Computed values

Calculations on PdCo₄Fe₅ [P4/mmm] with r2SCAN yield a N(E) within ~0.2 eV of EF of 0.420 states/eV per atom, a degree of spin polarisation around EF of -38.75 % and a largest local spin magnetic moment μ_spin of 3.201 μB.
With r2SCAN, we obtain for WZrN₂ [R-3m] (under 10 GPa pressure) a N(E) within ~0.2 eV of EF of 0.423 states/eV per atom and a ⟨vF⟩ of 6.480 10⁵ m/s.
Calculations on RuHfSr₂O₆ [P4/mmm] with PBEsol (remark: doubtful) yield a N(E) within ~0.2 eV of EF of 0.433 states/eV per atom, a degree of spin polarisation around EF of 6.80 % and a largest local spin magnetic moment μ_spin of 0.190 μB.
With PBE, we obtain for rocksalt yttrium(III) phosphide a N(E) within ~0.2 eV of EF of 0.107 states/eV per atom, a ħω_p (directional average) of 2.227 eV and a product of resistivity and electron mean free path, averaged over directions of 65.44 10⁻¹⁶ Ω m².
With SCAN, we obtain for NbTaN [P4/nmm] (+1.6% [110] uniaxial strain) a N(E) within ~0.2 eV of EF of 0.509 states/eV per atom.
Calculations on Cu₃TaTi₂ [P3m1] with LDA yield a N(E) within ~0.2 eV of EF of 1.017 states/eV per atom.
With WC, we obtain for Mg3O2Te [P-3m1] a N(E) within ~0.2 eV of EF of 0.199 states/eV per atom.
With r2SCAN, we obtain for MoW₂GeSi₅ [Cm] (+2% equibiaxial strain in (001)) a N(E) within ~0.2 eV of EF of 0.085 states/eV per atom, an E_strained − E_unstrained of 18.17 meV per atom and a mean in-plane stress (negative in compression) of 10.16 GPa.
With PBEsol, we obtain for Hf2AgCd [P4mm] (+3% biaxial strain in the (001) plane) (remark: doubtful) a N(E) within ~0.2 eV of EF of 0.299 states/eV per atom.
Calculations on Ni₃Co₃Mg₂C₂ [P4mm] with PBEsol yield a N(E) within ~0.2 eV of EF of 0.604 states/eV per atom.
Calculations on titanium(III) nitride [P6₃/mmc] (same cell size and shape as ZrN) with PBEsol yield a N(E) within ~0.2 eV of EF of 0.481 states/eV per atom, an elastic stiffness constant C11 of 138.9 GPa, an elastic stiffness constant C12 of 142.3 GPa, an elastic stiffness constant C13 of -30.41 GPa, an elastic stiffness constant C33 of 342.6 GPa and an elastic stiffness constant C44 of -5.29 GPa.
With rev-vdW-DF2, we obtain for SiSH₂ [P4/mmm] a N(E) within ~0.2 eV of EF of 0.237 states/eV per atom and a ⟨vF⟩ of 4.380 10⁵ m/s.
Calculations on PtZrSe₄ [P-3m1] with LDA (VWN) yield a N(E) within ~0.2 eV of EF of 0.182 states/eV per atom.
With TPSS, we obtain for HfMoN2 [P-3m1] a N(E) within ~0.2 eV of EF of 0.265 states/eV per atom and a ⟨vF⟩ of 3.849 10⁵ m/s.
With LDA, we obtain for VMg₄N₄ [P-43m] (+2.4% equibiaxial strain in (001)) a N(E) within ~0.2 eV of EF of 0.361 states/eV per atom, a degree of spin polarisation around EF of 95.40 % and a largest local spin magnetic moment μ_spin of 0.866 μB.
Calculations on δ-niobium(III) nitride with LDA yield a N(E) within ~0.2 eV of EF of 0.471 states/eV per atom and a ⟨vF⟩ of 8.558 10⁵ m/s.